Within DFT (PBEsol), MgCN2 (magnesium cyanamide) (space group R-3m) (external pressure of 12 GPa) (remark: without LO-TO splitting) is found to have a top optical phonon of 2232 cm-1.
LaNi (space group R-3m) was studied in hybrid DFT (HSE06) (remark: without LO-TO splitting), where its top optical phonon equals 236 cm-1.